I-AuBr | DFT (LDA) (remark: doubtful: it relaxed to a cell whose proportions differ from the given one's by over 8%) | calculated bandgap energy: 0.9 eV
chalcopyrite BeN2Si, -1.2% axial strain in the [001] direction | PBE0@PBE | calculated bandgap energy: 5.4 eV
AlGaIn4Sb6 (space group Cm) | DFT-PBEsol | unit-cell parameter a: 19.66 Å | b: 4.525 Å | c-axis length: 9.063 Å | D_calc: 5.446 g/cm3 | nearest-neighbor distance averaged over all atoms: 2.727 Å | conventional-cell β: 103.4 degrees
Ti2W (space group I4/mmm) | EAM (force field) | mean atomic volume: 17 Å³ per atom
O4TaTi (space group P-4m2), at the lattice parameters of ScTaO4 | rSCAN | density of states N(E) averaged over approximately E_F ± 0.2 eV: 0.415 states/eV per atom | spin polarization ratio near the Fermi energy: 80.09 % | max. atomic spin moment m_s: 0.762 Bohr magnetons
ordered Mg0.75Zn0.25O (space group Imm2) | RPBE | calculated bandgap energy: 2.6 eV
MoSSe (space group P-6m2) | DFT-PBEsol (remark: doubtful: it includes the strain energy of another functional's geometry) | formation enthalpy: -0.8 eV atom⁻¹
MoNbS4 (space group P-6m2) | DFT (LDA) | density of states N(E) averaged over approximately E_F ± 0.2 eV: 0.423 states/eV per atom
1T-TiS2 (space group P-3m1) | rev-vdW-DF2 | density of states N(E) averaged over approximately E_F ± 0.2 eV: 0.176 states/eV per atom | avg. Fermi velocity v_F: 2.933 10⁵ m/s | arithmetic mean of the Voigt and Reuss shear moduli: 31.06 GPa | modulus of elasticity (Hill average): 74.47 GPa | single-crystal elastic constant C11: 143.4 GPa | single-crystal elastic constant C12: 28.71 GPa
PbZnSnSe4 (space group I-4), +2% uniaxial strain along [001], other dimensions held | PET-OMAD-S (machine-learned potential) | strain energy: 1.197 meV per atom | uniaxial stress (tension positive): 0.625 GPa
Si2Sn (space group Cm), +1.2% axial strain in the [100] direction | GFN1-xTB (tight binding) | strain energy: 1.011 meV per atom | uniaxial stress (tension positive): 1.084 GPa
HfSi2O6 (space group C222) | mBJ (remark: doubtful) | orientationally averaged effective hole mass (harmonic average): 3.247 mₑ
C2TaV (space group P4/mmm) | DFT-PBEsol | bulk elastic modulus: 329 GPa
BiHg2K2Sb (space group P-6m2) | MACE-MPA-0+D3(BJ) (machine-learned potential) (remark: doubtful: it relaxed to a cell whose proportions differ from the given one's by over 8%; without LO-TO splitting) | highest optical phonon frequency at Γ: 123 cm^-1
ordered Ba0.5Sr0.5TiO3 (space group P4mm) | DFT-PBEsol | formation enthalpy: -3.3 eV atom⁻¹
As2AuMnSr (space group I-4m2) | optB88-vdW | magnetic moment: 0.8 μB/atom